Calculated properties

LAK on r2SCAN geometries run on amorphous In-Ga-Zn oxide (In:Ga:Zn = 2:1:3), Zn atom (bonded to 4 O; 3.46 Å from the defect) at an O vacancy holding two H (charge +2; as one H on metal and a hydroxyl; the missing O was bonded to 1 In and 2 Zn; nearest metals Zn at 1.9 Å, In at 2.2 Å, Zn at 2.4 Å, In at 3.1 Å and Zn at 3.6 Å) (remark: such values missed their lab check; a learned potential made the glass) finished: zinc-67 quadrupolar coupling C_Q = 17.8 MHz